Computed values

formula & space group & case & functional & remark & ω$_{max}$(Γ) [cm^-1] \\
\hline
CaRh$_{2}$TlPb & I4mm & pressure: 5 GPa & SevenNet-0 (machine-learned potential) & doubtful: it relaxed to a cell whose proportions differ from the given one's by over 8%; without LO-TO splitting & 209 \\
Co4Al3Ge & P4/mmm & -2% biaxial strain in the (001) plane & DFT (r2SCAN) & without LO-TO splitting & 374 \\
Al$_{5}$NAs$_{4}$ & R3m & - & DFT (r2SCAN) & without LO-TO splitting & 703 \\
Cu$_{2}$SnSb & R$\bar{3}$m & - & DFT (PBEsol) & without LO-TO splitting & 164 \\
SrGa$_{4}$O$_{7}$ & C2/c & +0.75% [010] uniaxial strain & DFT (PBEsol) & without LO-TO splitting & 797 \\
In2IClBr4 & P1 & - & r²SCAN+D3(BJ) & without LO-TO splitting & 243 \\
Ga$_{4}$N$_{3}$P & P3m1 & - & GFN1-xTB (tight binding) & without LO-TO splitting & 463 \\
Rh$_{2}$Cu$_{3}$ & R$\bar{3}$m & biaxially strained by +0.5% in the (0001) plane & PET-MAD-S 1.6 (machine-learned potential) & without LO-TO splitting & 239 \\